Calculated properties

r2SCAN predicts that Ga3Al3Sb4As2 (P3m1) has a formation energy of -0.32 eV/atom.
optB86b-vdW predicts that ZnMoPt$_6$ (P4/mmm, No. 123) has a formation energy of -0.34 eV/atom.
PBEsol predicts that W$_2$Ru$_6$Al$_3$Ga (I4mm, No. 107) has a formation energy of -0.42 eV/atom.
PBEsol predicts that CsMgAgTe$_2$ (Cmme, No. 67) has a formation energy of -0.72 eV/atom.
SevenNet-l3i5 (machine-learned potential) predicts that TiPt2Ga (P63/mmc) has a formation energy of -0.85 eV/atom.
r2SCAN gives Ca2Zn4B4ON (Cmmm) a formation energy of -0.51 eV/atom.
MACE-MPA-0 (machine-learned potential) predicts that VMnIn2 (F-43m) has a formation energy of 0.41 eV/atom.
LDA gives SrCa$_3$Ag (Pm-3m, No. 221) a formation energy of -0.08 eV/atom.
r2SCAN gives Mg$_2$CuSn (P4/mmm, No. 123) a formation energy of -0.05 eV/atom.
Experimentally, CdTe (zincblende, F-43m) has a formation enthalpy of -100 kJ/mol, or -0.518 eV/atom. PET-OMat-S (machine-learned potential) gives CdTe (R3m) a formation energy of -0.46 eV/atom.
BLYP gives KBr2 (C2/m) (remark: doubtful) a formation energy of -1.30 eV/atom.
HSE06 gives Ta$_2$CN (Cmc2$_1$, No. 36) (remark: doubtful: it includes the strain energy of another functional's geometry) a formation energy of -0.79 eV/atom.
PBEsol gives Cr$_5$Al$_4$Si (P4/mmm, No. 123) a formation energy of -0.01 eV/atom.
HSE06 predicts that GaAg3 (P-6m2) has a formation energy of -0.01 eV/atom.
PBEsol gives LiSr$_2$NS (P4/mmm, No. 123) a formation energy of -1.19 eV/atom.
WC predicts that Li2MgTiSe4 (P2/m) (remark: doubtful: it includes the strain energy of another functional's geometry) has a formation energy of -1.20 eV/atom.
TM gives Fr$_2$CuAgTiS$_4$ (C222, No. 21) a formation energy of -1.06 eV/atom.
LDA predicts that Cu$_3$TaSe$_2$Te$_2$ (Cmm2, No. 35) has a formation energy of -0.33 eV/atom.
PBEsol+D3(BJ) gives NaRbBi$_2$S$_4$ (C2, No. 5) a formation energy of -0.81 eV/atom.
r2SCAN predicts that CaSn$_2$Se$_2$S (Amm2, No. 38) has a formation energy of -1.05 eV/atom.
HSE06 gives Cu$_2$InGaSe$_2$S$_2$ (Fmm2, No. 42) a formation energy of -0.64 eV/atom.
PBEsol gives InGa$_3$Al$_4$N$_8$ (R3m, No. 160) a formation energy of -0.90 eV/atom.
LDA predicts that K$_4$CuP$_2$S$_8$ (P-1, No. 2) (remark: doubtful: it includes the strain energy of another functional's geometry) has a formation energy of -0.86 eV/atom.
LDA gives thortveitite-type Sc$_2$Ge$_2$O$_7$ a formation energy of -2.88 eV/atom.